DFT results

At the r2SCAN level, Al on C's site in Si2CN4 (Aea2) shows a nearest-neighbour Al–N distance, charge state -1 of 1.66 Å and an Al dopant offset from the lattice site at q = -1 of 0.05 Å.
According to r2SCAN, the Alᵢ defect in α-Si₃N₄ (P31c) has a nearest-neighbour Al–N distance, charge state +3 of 1.95 Å, a nearest-neighbour Al–N distance, charge state +2 of 1.98 Å, a nearest-neighbour Al–N distance, charge state -2 of 1.83 Å and a nearest-neighbour Al–N distance, charge state -3 of 1.82 Å.